KHg2AlTe4 in P3_121, temperature: 200 / DFT-r2SCAN / maximum directional lattice thermal conductivity at 200 K from the Boltzmann transport equation with r2SCAN 0.44 W/(m K) / average lattice thermal conductivity κL at 200 K without isotope scattering (Boltzmann transport equation, r2SCAN) 0.37 W/(m K) / 4-phonon to total scattering rate ratio for heat-carrying modes (phonon BTE, r2SCAN, 200 K) 14.0 % / MFP below which phonons contribute 50% of κ_lat at 200 K (r²SCAN, BTE) 23.9 nm / a-axis lattice thermal conductivity at 200 K (r2SCAN, phonon BTE) 0.44 W/(m K) / component of the lattice thermal conductivity tensor along b at 200 K (DFT-r2SCAN, BTE) 0.44 W/(m K)